We ran PBEsol on the (100) face of ZrRh₂ (No. 62) (11.1 Å thick film) and found that its average nearest-neighbor distance ⟨d_NN⟩ is 2.645 Å, its film thickness measured between the outermost atomic centers is 9.754 Å and its minimum interatomic distance is 2.564 Å.
When the (110) face of LaCu₂F₆ (No. 12) (3.7 Å thick film) is calculated with r2SCAN, the average nearest-neighbor distance ⟨d_NN⟩ is 2.015 Å, the film thickness measured between the outermost atomic centers is 2.640 Å and the minimum interatomic distance is 1.950 Å.
We ran r2SCAN on the (110) face of MgRh₃In₂ (No. 123) (6.7 Å thick film) and found that its average nearest-neighbor distance ⟨d_NN⟩ is 2.687 Å, its film thickness measured between the outermost atomic centers is 4.750 Å and its minimum interatomic distance is 2.632 Å.
We ran r2SCAN on the (100) face of PbSn₄SeTe₄ (No. 139) (6.6 Å thick film) and found that its average nearest-neighbor distance ⟨d_NN⟩ is 2.955 Å, its film thickness measured between the outermost atomic centers is 4.338 Å and its minimum interatomic distance is 2.777 Å.